orthorhombic MnCo7 (space group Cmm2) by DFT-PBE → net spin moment 1.77 μ_B/atom
tetragonal Nb2MoRu9 (space group P4/mmm), at 2 GPa by DFT-PBEsol → average DOS within approximately ±0.4 eV of the Fermi level 1.030 states/eV per atom
orthorhombic NiPdSi2 (space group Pmn21) by DFT-PBE → average DOS within approximately ±0.2 eV of the Fermi level 0.308 states/eV per atom
monoclinic Pt3PdGeSi3 (space group Pm) by DFT-PBEsol → volume 15.1 Å3/atom
Sn2SSe (space group Pmc21) by DFT-PBE (remark: doubtful: it includes the strain energy of another functional's geometry) → energy difference ΔE with respect to the Pmn21 ordered configuration 0.933 meV atom⁻¹
tetragonal Ba2TiTaO6 (space group P4/mmm) by DFT (LDA) → average DOS within approximately ±0.2 eV of the Fermi level 0.213 states/eV per atom
monoclinic Na2Cu4S3 (space group C2/m), -2.4% biaxial strain in the (010) plane by DFT-PBEsol → calculated band-gap energy 0.00 eV
tetragonal lanthanum aluminum germanide (LaAlGe) (space group I41md), -0.75% uniaxial strain along [110] by DFT-PBEsol (remark: doubtful) → average DOS within approximately ±0.2 eV of the Fermi level 0.214 states/eV per atom